Simulation summary

| Compound | Symmetry | System | Functional | Result |
|---|---|---|---|---|
| CaCdF4 | R-3m | temperature: 300 | Boltzmann equation in r2SCAN | κ_l,avg (300 K, phonon BTE, r2SCAN) 3.86 W m⁻¹ K⁻¹ |
| β-PtO2 | Pnnm | temperature: 300, grain: 20 | Boltzmann equation in r2SCAN | κ_l,avg (300 K, phonon BTE, r2SCAN) 124.52 W m⁻¹ K⁻¹; lattice contribution to the thermal conductivity along the least conducting axis at 300 K, calculated by solving the BTE with the r²SCAN functional 88.54 W m⁻¹ K⁻¹; highest-to-lowest directional ratio of lattice thermal conductivity κ_l at 300 K obtained by solving the BTE with r2SCAN force constants 2.17; average phonon linewidth-to-frequency ratio at 300 K from the Boltzmann transport equation with r2SCAN 0.3 %; fractional contribution of intermode tunnelling to κ_ph at T = 300 K from the phonon Boltzmann equation in r2SCAN 0.0 %; lattice thermal conductivity κ_L at 300 K with 20 nm grains (r2SCAN) 17.3 W m⁻¹ K⁻¹ |
| LiCu₂VS₄ | Fmm2 | temperature: 300 | Boltzmann equation in r2SCAN | κ_l,avg (300 K, phonon BTE, r2SCAN) 5.60 W m⁻¹ K⁻¹; smallest principal value of the lattice thermal conductivity tensor at 300 K calculated with the r²SCAN functional 1.63 W m⁻¹ K⁻¹; κ_L,max/κ_L,min (r2SCAN, 300 K) 4.8; r2SCAN average phonon linewidth-to-frequency ratio at 300 K 2.2 %; fractional contribution of intermode tunnelling to κ_ph at T = 300 K from the phonon Boltzmann equation in r2SCAN 2 % |
| yttrium fluoride | Cmcm | temperature: 300 | Boltzmann equation in r2SCAN | κ_l,avg (300 K, phonon BTE, r2SCAN) 6.11 W m⁻¹ K⁻¹ |
| SrZn₂As₂ | P3̄m1 | temperature: 300, grain: 50 | Boltzmann equation in r2SCAN | κ_l,avg (300 K, phonon BTE, r2SCAN) 5.01 W m⁻¹ K⁻¹; lattice thermal conductivity κ_L at 300 K with 50 nm grains (r2SCAN) 2.7 W m⁻¹ K⁻¹ |
| RbScS2 | R-3m | temperature: 300 | Boltzmann equation in r2SCAN | κ_l,avg (300 K, phonon BTE, r2SCAN) 4.62 W m⁻¹ K⁻¹; smallest principal value of the lattice thermal conductivity tensor at 300 K calculated with the r²SCAN functional 3.69 W m⁻¹ K⁻¹; κ_L,max/κ_L,min (r2SCAN, 300 K) 1.4; r2SCAN average phonon linewidth-to-frequency ratio at 300 K 2.0 %; fractional contribution of intermode tunnelling to κ_ph at T = 300 K from the phonon Boltzmann equation in r2SCAN 2 % |
| Ce₂SbON | Cmme | temperature: 300 | Boltzmann equation in r2SCAN | κ_l,avg (300 K, phonon BTE, r2SCAN) 6.87 W m⁻¹ K⁻¹ |
| NaSr₂ReO₆ | P2₁/c | temperature: 300 | Boltzmann equation in r2SCAN | κ_l,avg (300 K, phonon BTE, r2SCAN) 2.11 W m⁻¹ K⁻¹; lattice contribution to the thermal conductivity along the least conducting axis at 300 K, calculated by solving the BTE with the r²SCAN functional 1.80 W m⁻¹ K⁻¹; highest-to-lowest directional ratio of lattice thermal conductivity κ_l at 300 K obtained by solving the BTE with r2SCAN force constants 1.36 |
| PbGa₂S₄ | Cccm | temperature: 300 | Boltzmann equation in r2SCAN | κ_l,avg (300 K, phonon BTE, r2SCAN) 1.01 W m⁻¹ K⁻¹ |
| KMgSb | P4/nmm | temperature: 300, grain: 50 | Boltzmann equation in r2SCAN | κ_l,avg (300 K, phonon BTE, r2SCAN) 3.79 W m⁻¹ K⁻¹; lattice contribution to the thermal conductivity along the least conducting axis at 300 K, calculated by solving the BTE with the r²SCAN functional 1.57 W m⁻¹ K⁻¹; highest-to-lowest directional ratio of lattice thermal conductivity κ_l at 300 K obtained by solving the BTE with r2SCAN force constants 3.13; average phonon linewidth-to-frequency ratio at 300 K from the Boltzmann transport equation with r2SCAN 1.4 %; fractional contribution of intermode tunnelling to κ_ph at T = 300 K from the phonon Boltzmann equation in r2SCAN 2 %; lattice thermal conductivity κ_L at 300 K with 50 nm grains (r2SCAN) 2.3 W m⁻¹ K⁻¹ |
| orthorhombic perovskite scandium aluminate | - | temperature: 300, grain: 20 | Boltzmann equation in r2SCAN | κ_l,avg (300 K, phonon BTE, r2SCAN) 12.09 W m⁻¹ K⁻¹; lattice contribution to the thermal conductivity along the least conducting axis at 300 K, calculated by solving the BTE with the r²SCAN functional 11.29 W m⁻¹ K⁻¹; highest-to-lowest directional ratio of lattice thermal conductivity κ_l at 300 K obtained by solving the BTE with r2SCAN force constants 1.17; average phonon linewidth-to-frequency ratio at 300 K from the Boltzmann transport equation with r2SCAN 1.2 %; fractional contribution of intermode tunnelling to κ_ph at T = 300 K from the phonon Boltzmann equation in r2SCAN 5 %; lattice thermal conductivity κ_L at 300 K with 20 nm grains (r2SCAN) 5.2 W m⁻¹ K⁻¹ |
| LaPaN2Se | Amm2 | temperature: 300 | Boltzmann equation in r2SCAN+rVV10 | κ_l,avg (300 K, phonon BTE, r2SCAN) 11.30 W m⁻¹ K⁻¹ |